GaAlF6 (space group R-3), O on F's site by HSE → transition level above valence band (+1/0) 1.91 eV, transition level below conduction band (+1/0) 7.01 eV, transition level above valence band (0/-1) 4.98 eV, transition level below conduction band (0/-1) 3.94 eV
monoclinic HfO2 (space group P21/c), Ba on Hf's site next to In on Hf's site by HSE → metastable transition level above valence band (-2/-3) 2.07 eV, metastable transition level below conduction band (-2/-3) 3.61 eV
AuPd2Ca5(110) (space group I4/mcm, #140), terminated by Ca4Pd2 over Pd and, on the other side, terminated by Pd over 2 Ca by r²SCAN → mean surface energy 0.82 J/m², mean tensile surface stress averaged over directions 0.2 N/m
Sr4Bi2O9 (space group P21/c), Cr on Bi's site, site 4e at 0.33 0.51 0.84 by r²SCAN with HSE06 band edges (remark: further charges may be stable) → emission width at 300 K (hole capture at charge 0) 0.51 eV
Cu2SiTe3 (space group Cc, #9), Si_i, growth conditions most conducive to defect formation by r²SCAN+rVV10 with HSE06 band edges → formation energy with Fermi level in mid gap 2.43 eV
ZnInPS (space group R3m), In on Zn's site by r²SCAN with HSE06 band edges → unpaired electrons (charge +1) 0.00, unpaired electrons (charge 0) 1, unpaired electrons (charge -1) 0.00
Au3PdY4(010) (space group Pmm2, #25), terminated by Y2PdAu over Y2Au2 by r²SCAN → work function 3.4 eV
Ti3HfO8 (space group P-1, #2), V_Hf, growth conditions most conducive to defect formation by r²SCAN with HSE06 band edges → formation energy with Fermi level in mid gap 4.35 eV
cubic Laves phase SrPd2 (space group Fd-3m), (100) surface, ending in Sr over 2 Pd by r²SCAN → work function 2.4 eV
Cd0.5Mg0.5Se (space group P63mc, #186), random alloy by r²SCAN+rVV10 → volume 27 Å³ per atom
PdAuIn2 (space group P-3m1), (0001) surface, ending in half a plane of Au over In by r²SCAN → outer atoms move out from slab middle (Au) -0.09 Å
defect chalcopyrite zinc selenogallate (space group I-4, #82), Si_Ga, Wyckoff 2c, x = 0, y = 0.5, z = 0.25, in the chemical potential limit that most favors the defect by r²SCAN with HSE06 band edges → formation energy with Fermi level at valence band top (charge +1) -0.93 eV, formation energy with Fermi level at valence band top (charge -1) 3.98 eV